[HSE06 hybrid DFT] ScAgSe2 in #164, (10-10) facet, t_film = 16.7 Å: theoretical minimum direct band gap = 1.749 eV
[HSE06 hybrid DFT] Ti2PdSi2 in P4/mbm (remark: doubtful: it includes the strain energy of another functional's geometry): ΔHf = -0.9 eV atom⁻¹
[DFT (PBEsol)] Ti4Co16CuNi3 in #215: ΔHf = -0.1 eV atom⁻¹
[HSE06 hybrid DFT] Au3In5Sn in #44, (010) facet, t_film = 13.9 Å: theoretical E_gap = 0.0 eV
[HSE06 hybrid DFT] NbCo4Ag in F-43m, neutral Nb-on-Ag antisite, 24-atom cell, from the pure elements (remark: doubtful: it includes the strain energy of another functional's geometry): E_form = -1.6 eV
[DFT (PBEsol)] SmRh2Ge2 in I4/mmm, (100) surface, 4.1 Å film: work function Φ = 4.2 eV
[MS0] Ta2Nb4C3 in #8, point defect Mo_Nb (site 4 of 4), 1 in every 12 substituted: density of states N(E) averaged over approximately EF ± 0.4 eV = 0.361 states/eV per atom
[HISS] Ta4CN in C2/m, (010) surface, 4.6 Å film: theoretical E_gap = 0.0 eV
[PBEsol+DMFT] RhMnSe4 in #10, sheet, 2 ML: largest lasting magnetic moment of any d shell in the paramagnetic regime = 3.138 μB, max. instantaneous d moment = 3.375 μB
[vdW-DF-C09] Ti2CoIn in #2: theoretical E_gap = 0.0 eV
[rigid-ion Morse (force field)] Sr3CaSn2O8 in #38: cell volume per atom = 15 Å3/atom
[DFT-LDA] TaCoNi in #107, (100) facet, t_film = 7.8 Å: work function Φ = 4.5 eV
[PET-MAD-S 1.6 (machine-learned potential)] CaIn5O8 in #216, point defect Pb_In (4-fold site), 1 in every 20 substituted: substitution energy E_sub = -0.6 eV
[MS1] Ca2MnBr6, neutral point defect V_Br (next to 3 Ca) in a sheet, 27-site supercell (remark: doubtful): electron affinity = 3.0 eV
[r²SCAN+rVV10] Ti3In in #139: density of states N(E) averaged over approximately EF ± 0.2 eV = 0.803 states/eV per atom, mean Fermi speed = 2.703 10⁵ m/s
[r²SCAN+rVV10] AgZnGa in I4mm: ΔHf = 0.0 eV atom⁻¹
[HSE06 hybrid DFT] Cu2GeS3 in #44, (100) facet, t_film = 3.7 Å: IP = 5.7 eV
[DFT (PBEsol)] Sc5S6 in #12, point defect Y_Sc (site 3 of 3), 1 in every 15 substituted: density of states N(E) averaged over approximately EF ± 0.4 eV = 0.375 states/eV per atom
[MS0] Ir2Rh in #139, (101) facet, t_film = 10.5 Å: density of states N(E) averaged over approximately EF ± 0.2 eV = 1.155 states/eV per atom
[vdW-DF-C09] HfTi3C2N2 in #99, (110) facet, t_film = 6.5 Å: density of states N(E) averaged over approximately EF ± 0.2 eV = 0.297 states/eV per atom
[DFT (PBEsol)] MgTi4InN2 in P-6m2, (11-20) surface, 7.6 Å film: density of states N(E) averaged over approximately EF ± 0.2 eV = 0.779 states/eV per atom
[HISS+SOC] NbNi4Al5 in #123, (110) facet, t_film = 8.1 Å: work function Φ = 4.7 eV
[HSEsol] Ag5F4Br in #87, (100) facet, t_film = 11.7 Å: theoretical E_gap = 1.7 eV
[r²SCAN+rVV10] LaZn2As2 in P-3m1, (10-11) surface, 9.7 Å film (remark: doubtful: it includes the strain energy of another functional's geometry): surface formation energy = 0.7 J/m^2
[rVV10] Mo2SeTe3 in #10, point defect As_Se, 1 in every 4 substituted (remark: doubtful): substitution energy E_sub = 1.2 eV
[r²SCAN+D3(BJ)] LiSc2BiO6 in #146: ΔHf = -2.6 eV atom⁻¹
[DD-r²SCANH] HfZrTiS6 in #156, point defect P_S (site 1 of 6), 1 in every 24 substituted: theoretical E_LUMO − E_HOMO = 0.000 eV
[r²SCAN+rVV10] Fe4Pd4Ni in I4/mmm, (001) surface, 7.2 Å film: total magnetic moment per atom = 1.6 μB/atom
[HSE06 hybrid DFT] ZnSiO3 in Pnma: unit cell dimension a = 4.907 Å, b-axis lattice constant = 6.978 Å, length of lattice vector c = 4.807 Å, mass density = 5.708 g/cm3, avg. NN distance rNN = 1.829 Å, minimum interatomic distance = 1.778 Å [experimental value: ZnSiO3 (ilmenite, R-3): density 5.253 g/cm³ (X-ray density, powder X-ray diffraction)]
[PET-OMat-S (machine-learned potential)] Cd3Se2Te in I-4m2: bulk modulus B0 = 41 GPa
[DSH] Li2O in #62, point defect Fe_Li (3-fold site), 1 in every 16 substituted: theoretical E_LUMO − E_HOMO = 4.245 eV, total magnetic moment per cell = 3 μB, maximum atom-resolved spin moment = 2.905 μB
[r²SCAN-L] SrPtAgGa2 in P4/nmm, (100) surface, 6.6 Å film: theoretical E_gap = 0.0 eV